Calculated properties

[r²SCAN] AgInxAl1−xO2 (x = 0.1) (R-3m, no. 166), random solid solution: formation energy from the elements = -2.07 eV per atom
[HSE06] monoclinic silver indium diphosphate(001) (P2_1/c, no. 14), top layer a half layer of In, then Ag, O, 2 O, 2 O, O, O, P, P, P, P, O, O, 2 O, 2 O, O, Ag, 2 In and Ag, from the bulk band edges: E_vac − E_VBM = 8.74 eV
[HSE06] zircon-type ZrSiO4, Al dopant on a Si site neighboring an Y dopant on a Zr site (remark: shallow levels aren't counted): most negative thermodynamically stable charge state = -2 e
[HSE06] orthorhombic Zn2InTaN4(010) (Pmn2_1, no. 31), top layer Zn2N2, then InTaN, from the bulk band edges: EA = 3.42 eV
[r²SCAN] tetragonal copper iron sulfide (I-42d, no. 122): formation energy from the elements = -0.54 eV per atom [observed: formation enthalpy -0.4933 eV/atom (tetragonal, 298 K)]
[r²SCAN] YPt2In (P63/mmc), (10-10) surface, ending in YPt2 over YPt2: WF = 3.73 eV
[r2SCAN with HSE06 band edges] baddeleyite titania, Li interstitial (remark: further charges may be stable): no. of unpaired e⁻ (charge +1) = 0.00, no. of unpaired e⁻ (charge 0) = 1
[r²SCAN] orthorhombic BaMgH4(100) (Cmcm, no. 63), top layer BaMgH4, then BaMgH4: surface energy γ = 0.49 J m⁻²
[r2SCAN with HSE06 band edges] CsSi(P2O7)F (P21), F on O's site, site 2a at 0.3 0.39 0.41, in the growth that favours it most: ΔE_f(q = +1) with the Fermi energy at the VBM = -2.63 eV, ΔE_f(q = 0) with the Fermi energy at the VBM = 2.22 eV, ΔE_f(q = -1) with the Fermi energy at the VBM = 5.99 eV
[r2SCAN+rVV10] rock-salt LaTe (Fm-3m), (110) surface, ending in half a plane of LaTe over LaTe: direction-averaged surface stress (tensile positive) = 0.8 N/m
[r²SCAN] tetragonal LaZn2PN4(100) (I-42m, no. 121), top layer 2 N, then LaZn2P: computed band gap energy at the crystal face = 1.14 eV
[r2SCAN with HSE06 band edges] rhombohedral Al6Ge5 (R-3c, no. 167), C dopant on a Ge site, growth environment most conducive to this defect, lattice site 12c (0, 0, 0.14): ΔH_f (E_F = E_VBM + E_g/2) = 1.90 eV